r2SCAN gives hexagonal Mo₂Ga₂C [#194] a phonon-limited resistivity at 300 K along the most conductive direction (r2SCAN, with any spin-orbit correction) of 19.38 uOhm cm.
r2SCAN gives orthorhombic aluminium monoxycarbide [#26] a calculated min. direct gap of 3.02 eV.
r2SCAN predicts that Cu2BeSiS4 [I-42m] has a lattice thermal conductivity along the a axis at 300 K from the Boltzmann transport equation with r2SCAN of 10.45 W m-1 K-1, a lattice thermal conductivity along the b axis at 300 K (BTE, r2SCAN) of 10.45 W m-1 K-1, a lattice thermal conductivity κL in the c direction at 300 K from the phonon BTE with the r2SCAN functional of 9.19 W m-1 K-1, a thermal-conductivity-weighted median phonon mean free path at 300 K from r2SCAN BTE calculations of 124.9 nm, a Tr(κL)/3 of the isotopically pure material at 300 K (BTE, r2SCAN functional) of 10.12 W m-1 K-1 and a Γ_4ph/Γ_total of heat-carrying phonons at 300 K (r2SCAN, BTE) of 11.4 %.
TASK gives monoclinic Ba₂Zn₂ClF₇ [#11] a calculated energy difference ΔEg between the smallest direct and fundamental band gaps in TASK of 0.00 eV.
r2SCAN, static, by perturbation theory gives PON [Cc] a maximum static SHG coefficient for parallel polarizations of 3.59 pm/V and a static Kurtz–Perry effective NLO coefficient dKP of 2.16 pm/V.
r2SCAN gives triclinic Ca₃Ag₄I₁₀ [#2] a cell volume per atom of 38.5 Å³/atom.
an NMR calculation (GIPAW in PBEsol) predicts that tetragonal BaPdF₄ [#127] (element: F) has a largest NMR shielding tensor span among fluorine-19 sites of 664 ppm.
r2SCAN+rVV10 gives trigonal HgB₂Se₂ [#164] a magnetic moment per atom of 0.00 μB per atom.